Calculations on a Be–Si defect pair (Be$_{In}$–Si$_{In}$) in ZB indium phosphide (charge 0, Cs symmetry, local vibrational mode: the 2nd highest of 12 found about its light atoms) with r²SCAN (remark: further local modes may be missing; the cell may be too small) yield a displacement angle θ relative to ⟨100⟩ (defect Be) of 13 deg.